Computed values

Formula & Symmetry & Method & Refractive index at long wavelengths & Electronic permittivity & Refractive index at 589 nm & Birefringence at long wavelengths & Birefringence at 589 nm & Abbe number \\
\hline
NaZrO(PO₄) & C2/c & r²SCAN shifted to the HSE06 gap & 1.73 & 3.00 & 1.76 & 0.149 & 0.162 & 46 \\